Calculated properties

Cu1 Rh4 Zn5 [P4/mmm]
functional: DFT-r2SCAN
width of hyperbolic range: 0.00 eV
mean interband ε2 from 800 to 2500 nm: 23

LiYPd2P2 [P-3m1]
functional: DFT-r2SCAN
width of hyperbolic range: 0.00 eV
mean interband ε2 from 800 to 2500 nm: 16

Y2MgRh3 [P-3m1]
functional: DFT-r2SCAN
width of hyperbolic range: 0.00 eV
mean interband ε2 from 800 to 2500 nm: 38

Ba3 Ga2 Ge1 Sn1 [Imm2]
functional: DFT-r2SCAN
width of hyperbolic range: 0.20 eV
mean interband ε2 from 800 to 2500 nm: 11

Cu2 Ga3 [C2/c]
functional: DFT-r2SCAN
width of hyperbolic range: 0.00 eV
mean interband ε2 from 800 to 2500 nm: 60

B2 Co2 Zr1 [I4/mmm]
functional: DFT-r2SCAN
width of hyperbolic range: 0.00 eV
mean interband ε2 from 800 to 2500 nm: 17

Ca1 Se8 Ta4 [R-3m]
functional: DFT-r2SCAN
width of hyperbolic range: 1.13 eV
mean interband ε2 from 800 to 2500 nm: 18

Ga1 Pd1 Yb1 [Pnma]
functional: DFT-r2SCAN
width of hyperbolic range: 0.00 eV
mean interband ε2 from 800 to 2500 nm: 49

Ca1 Pt2 Sr1 Zn1 [Imm2]
functional: DFT-r2SCAN
width of hyperbolic range: 0.00 eV
mean interband ε2 from 800 to 2500 nm: 20

Al1 Zr5 [P4/mmm]
functional: DFT-r2SCAN
width of hyperbolic range: 0.00 eV
mean interband ε2 from 800 to 2500 nm: 44

La5Au4In [P4/mmm]
functional: DFT-r2SCAN
width of hyperbolic range: 0.00 eV
mean interband ε2 from 800 to 2500 nm: 33

Al6 Ba1 Co2 Ga3 [P6/mmm]
functional: DFT-r2SCAN
width of hyperbolic range: 0.10 eV
mean interband ε2 from 800 to 2500 nm: 19

Ca3 Cu1 Mg1 [P2<sub>1</sub>/m]
functional: DFT-r2SCAN
width of hyperbolic range: 0.00 eV
mean interband ε2 from 800 to 2500 nm: 30

Bi1 Sr3 Te4 [I4/mmm]
functional: r2SCAN+rVV10
width of hyperbolic range: 1.58 eV
mean interband ε2 from 800 to 2500 nm: 0.12

YRuRhGa2 [I-4m2]
functional: DFT-r2SCAN
width of hyperbolic range: 0.00 eV
mean interband ε2 from 800 to 2500 nm: 47

Ba1 Cu1 Ga1 Mg1 [R3m]
functional: DFT-r2SCAN
width of hyperbolic range: 0.00 eV
mean interband ε2 from 800 to 2500 nm: 33

C2 Hf4 Se1 Te1 [P-6m2]
functional: DFT-r2SCAN
width of hyperbolic range: 0.00 eV
mean interband ε2 from 800 to 2500 nm: 30

Ca1 Zn5 [Cmcm]
functional: DFT-r2SCAN
width of hyperbolic range: 0.00 eV
mean interband ε2 from 800 to 2500 nm: 38

Nb1 Ni1 Zn1 [P6<sub>3</sub>/mmc]
functional: DFT-r2SCAN
width of hyperbolic range: 0.22 eV
mean interband ε2 from 800 to 2500 nm: 36

Pd2 Rh1 Sn1 [P4/mmm]
functional: DFT-r2SCAN
width of hyperbolic range: 0.00 eV
mean interband ε2 from 800 to 2500 nm: 34

La2IrCu3Sn4 [P-4m2]
functional: DFT-r2SCAN
width of hyperbolic range: 0.00 eV
mean interband ε2 from 800 to 2500 nm: 34

Mn1 Ni6 Sn1 [P-6m2]
functional: DFT-r2SCAN
width of hyperbolic range: 0.00 eV
mean interband ε2 from 800 to 2500 nm: 42

Ag2 Ga1 S3 [Imm2]
functional: DFT-r2SCAN
width of hyperbolic range: 0.17 eV
mean interband ε2 from 800 to 2500 nm: 11

Ca2N2F [C2/c]
functional: DFT-r2SCAN
width of hyperbolic range: 1.27 eV
mean interband ε2 from 800 to 2500 nm: 6.0